First-principles data

Q: What does r2SCAN+rVV10 give for NaCuS (space group P-6m2)?
A: The ΔHf is -0.77 eV/atom.

Q: What does r2SCAN+rVV10 give for BaIrAs (space group P213)?
A: The ΔHf is -0.91 eV/atom.

Task: estimate the rev-vdW-DF2 result for In2(NO2)Cl5 (space group P1).
Answer: ΔHf -0.98 eV/atom

Task: estimate the r2SCAN result for Li5PtBi2 (space group P-4m2).
Answer: ΔHf -0.55 eV/atom

Task: estimate the r2SCAN result for NaHf2N3 (space group Immm).
Answer: ΔHf -1.62 eV/atom

Q: What does r2SCAN+rVV10 give for Na2LiRhSn4 (space group P4/mmm)?
A: The ΔHf is -0.33 eV/atom.

Q: What does PBEsol give for La2C2S (space group C2/m)?
A: The ΔHf is -1.03 eV/atom.

Task: estimate the r2SCAN+rVV10 result for Tl2Ni2Te3 (space group I4/mmm).
Answer: ΔHf -0.20 eV/atom